rev-vdW-DF2//r²SCAN+rVV10 predicts that the reaction Si-H* + Zr(NEtMe)4 → Si-Zr(NEtMe)3* + HNEtMe (ligand exchange on a hydrogen-ended surface) on H-saturated Si(100)-2×1 (two H per dimer, one on each Si) (1.18 nm² supercell) (remark: not checked against measurements) has an energy of adsorption of the unreacted species (exothermic taken as negative) of -0.83 eV, a ΔE_rxn (separated reactants → separated products) of -0.29 eV, a ΔE from infinitely separated reactants to infinitely separated products for the best of the sites tested of -0.40 eV, a reaction energy ΔE_r before product desorption, referenced to the separated reactants of -0.60 eV and an energy required to desorb the gaseous product of 0.32 eV.